First-principles data

According to HSE, MgCdRh2N2 (P4/mmm) has a calculated band gap of 0.00 eV.
According to HISS, Cd<sub>2</sub>InN<sub>4</sub>P (#31) has a calculated band gap of 2.17 eV.